First-principles data

monoclinic HfO2 in No. 14, scandium incorporated on the hafnium sublattice adjacent to silicon incorporated on the hafnium sublattice (ScHf–SiHf), charge 0, spin 1/2, about C1 symmetry, nucleus: Sc with 6 O at 2.05 to 2.27 Å, part of the defect, 3.04 Å from the atom with the most spin; r²SCAN on HSE06 geometries (remark: transition-metal guests' couplings missed their lab check; a lower, rearranged state exists); isotropic ⁴⁵Sc hyperfine coupling a 0.42 MHz; axial ⁴⁵Sc hyperfine coupling b (A∥ = a + 2b) 0.86 MHz
hexagonal La2O3 in No. 164, chromium incorporated on the lanthanum sublattice (CrLa), spin magnetic moments of 0 and 1 μB in charge states +3 and +2, respectively; r²SCAN; mass-weighted displacement ΔQ between the charge states (+3/+2) 3.00 amu^½ Å; largest displacement of an atom between the charge states (+3/+2) 0.24 Å